W₃V₄ (I4/mmm), (001) face, 10.6 Å slab; HSE; mean density of states in a window of roughly ±0.2 eV centred on EF: 0.760 states/eV per atom
BiIn₂Te (Cmcm); DFT-LDA; mean density of states in a window of roughly ±0.2 eV centred on EF: 0.327 states/eV per atom
Ag₄Au₃ (Immm), (010) face, 4.1 Å slab; HSE12s (remark: doubtful); mean density of states in a window of roughly ±0.2 eV centred on EF: 0.295 states/eV per atom
Mo₅Nb₂Ta (I4/mmm), (100) face, 4.5 Å slab; r²SCAN (remark: doubtful); mean density of states in a window of roughly ±0.2 eV centred on EF: 1.290 states/eV per atom